DFT results

Calculations on CoNi [C2/m] with RPA@PBEsol (remark: doubtful: it includes the strain energy of another functional's geometry) yield a formation enthalpy of -0.02 eV/atom. With vdW-DF-cx, we obtain for NbMo2Ni [R-3m] (remark: doubtful: it includes the strain energy of another functional's geometry) a formation enthalpy of 0.28 eV/atom. With DFT-PBEsol, we obtain for TiCoB2 [P21/c] a formation enthalpy of -0.60 eV/atom. With DFT-PBEsol, we obtain for MgMn2O3 [C2/m] a formation enthalpy of -1.73 eV/atom. Calculations on Hg3Zn5S7Se [P3m1] with BEEF-vdW (remark: doubtful: it includes the strain energy of another functional's geometry) yield a formation enthalpy of -0.50 eV/atom. With r2SCAN+rVV10, we obtain for V4Cu5O12 [C2/c] a formation enthalpy of -1.79 eV/atom. Calculations on ZrTl2Ga [I4/mmm] with PET-OMat-S (machine-learned potential) yield a formation enthalpy of -0.03 eV/atom. Calculations on Ba3La6CoCu2 [P-31c] with r2SCAN+rVV10 yield a formation enthalpy of 0.09 eV/atom.